TMSCl on clean GaSb(110), coverage 0.63 × 10¹⁴ cm⁻², molecular state | r²SCAN+rVV10 | closest bonding distance of adsorbate Cl to surface Ga 2.72 Å | largest Δr(Si–Cl) upon adsorption 0.048 Å